DFT results

formula, system, functional, remark, EB(As 3d5/2) − EB(substrate As 3d5/2) [eV]
clean (110)-oriented GaAs surface, "surface As atom (bonded to 3 Ga, and to Ta of the adsorbate; 0.2 Å below the adsorbate-free surface's top heavy atom) beside intact adsorbed TaCl5, 0.74 nm⁻² coverage", HSE06 ΔSCF on r²SCAN+rVV10 geometries, "its lab check passed, but had no case like this", 0.21